According to PET-MAD-S 1.6 (machine-learned potential), Ba4AgAuO6 in Cmcm, No. 63 (at 20 GPa) has an average volume per atom of 15.2 Å^3/atom.
At the SOGGA level, Na2FeGeS4 in C2 (spins parallel) shows an average volume per atom of 21.9 Å^3/atom.
According to PET-OMat-S (machine-learned potential), MgSnSe2 in C2/m has an average volume per atom of 24.6 Å^3/atom.
At the EAM (force field) level, CoPd5 in P-6m2, No. 187 (+0.8% biaxial strain in the (0001) plane) shows an average volume per atom of 14.4 Å^3/atom.
At the PET-OMAD-S (machine-learned potential) level, Zr2Ir2InAl in P-6m2, No. 187 shows an average volume per atom of 17.3 Å^3/atom.
According to PBEsol, RbLi3S2 in C2/m, No. 12 has an average volume per atom of 20.3 Å^3/atom.
According to r2SCAN+rVV10, MnPt3O6 in Cmmm, No. 65 (remark: not the ground state) has an average volume per atom of 11.3 Å^3/atom.
According to r2SCAN+D3(BJ), C4Se6 in P21/c has an average volume per atom of 22.2 Å^3/atom.
According to r2SCAN, InAl2NP2 in P3m1, No. 156 has an average volume per atom of 18.5 Å^3/atom.
At the PBEsol level, Ag3TiF7 in R3m, No. 160 shows an average volume per atom of 13.0 Å^3/atom.
According to LDA, CaBi2HfO6 in P-6m2, No. 187 has an average volume per atom of 15.0 Å^3/atom.
According to r2SCAN, Ru2NiCuAl2 in P4mm, No. 99 (-0.5% uniaxial strain along [100]) has an average volume per atom of 12.6 Å^3/atom.
According to MACE-MPA-0 (machine-learned potential), Pb5ZnSe3Te3 in P3m1, No. 156 has an average volume per atom of 31.5 Å^3/atom.
At the PET-OMat-S (machine-learned potential) level, Nb6AlGaC2 in Amm2, No. 38 (+3% biaxial strain in the (010) plane) shows an average volume per atom of 15.6 Å^3/atom.
At the PET-OMat-S+D3(BJ) (machine-learned potential) level, ZrTiSe2H2Br2 in R3m, No. 160 (-0.75% biaxial strain in the (0001) plane) shows an average volume per atom of 17.3 Å^3/atom.
At the r2SCAN level, Hf2TiCrN4 in P2/m, No. 10 shows an average volume per atom of 10.4 Å^3/atom.